Calculated properties

## Si (silicon), pair made of a substitutional germanium dopant and an iron interstitial defect, charge +1, spin 3/2, about Cs symmetry, nucleus: Si with 3 Si at 2.35 Å and 1 Ge at 2.39 Å, 4.62 Å from the atom with the most spin
hybrid DFT (HSE06) results
net spin within the atom's Voronoi cell: 0.006 electrons
atomic s spin population ρs (PAW sphere): 0.001 electrons
local p-channel spin population (PAW-sphere projection): 0.003 electrons